Formula	Space group	System	expt.	Method	Remark	Result
orthorhombic BaCaSr2Zr4O12	Imm2	-	-	MACE-MPA-0 (machine-learned potential)	doubtful: the cell and its end members may not have kept one structure	enthalpy of mixing ΔH_mix from the Amm2 end members BaSrZr2O6 and CaSrZr2O6 3.694 meV per atom
CuPt-ordered Ga2AsSb	R3m	(11-20) surface, 8.5 Å film	-	PBE+D3	-	electron affinity χ 3.97 eV
hafnium(IV) sulfide	-	neutral sulfur-site vacancy in a sheet, 36-atom cell	-	HSE06	doubtful: differences from other cells or methods may come from unequal k-meshes, smearings or other settings	net spin magnetisation per cell 0.000 μ_B; max. atomic spin moment ms 0.000 μ_B
monoclinic Na3InCo2O6	C2/m	-	-	LDA+U	doubtful: it includes the strain energy of another functional's geometry	enthalpy of mixing ΔH_mix from the R-3m end members NaCoO2 and NaInO2 60.78 meV per atom
ZrSSe	-	antimony substituting for sulfur in a sheet, 1 in 12	-	SCAN	doubtful: it includes the strain energy of another functional's geometry	energy of substitution 3.51 eV
monoclinic WMoS2Te2	Cm	atomically thin sheet, 2 layers	-	r2SCAN+D3(BJ)	doubtful	WF 5.90 eV
Al2O3	Pbcn	(010) surface, 4.8 Å film	Al2O3 (phase not stated): electron affinity 1.35 eV	PBEsol	-	electron affinity χ 3.85 eV
monoclinic Si3Ge2C7	Cm	-	-	r2SCAN	-	theoretical E_gap 0.00 eV
orthorhombic HfZrW3Ti3Si8	Pmm2	-	-	r2SCAN	-	electronic density of states near the Fermi level (within about 0.4 eV) 0.485 states/eV per atom
GaVS4	Cmcm	(110) surface, 16.9 Å film	-	PBEsol	-	theoretical E_gap 0.61 eV
monoclinic TaNbO5	Cm	neutral tantalum-site vacancy, 28-atom cell, from the pure elements	-	r2SCAN	doubtful: it includes the strain energy of another functional's geometry	energy of formation 19.15 eV
monoclinic Hf2Si3C5	Cm	tantalum substituting for hafnium (site 1 of 2), 1 in 6	-	r2SCAN	doubtful: the moment doesn't fit the electron count, so bands are partly filled on this k-mesh	net spin magnetisation per cell 0.877 μ_B; max. atomic spin moment ms 0.144 μ_B